* orthorhombic Sr2SnS4 in Pnma: r2SCAN+rVV10 formation enthalpy -1.65 eV atom⁻¹
* tetragonal Mg4In4Sn5 in I4/m: r2SCAN formation enthalpy 0.00 eV atom⁻¹
* monoclinic Cs2TaBr4F2 in C2/m: r2SCAN+rVV10 formation enthalpy -2.18 eV atom⁻¹
* rhombohedral LaHCl2 in R3m: r2SCAN+rVV10 formation enthalpy -2.17 eV atom⁻¹